{"compound": "ordered Ba0.75Sr0.25Si2", "space_group": "P-3m1", "method": "HSE", "calculated band gap [eV]": 0.00}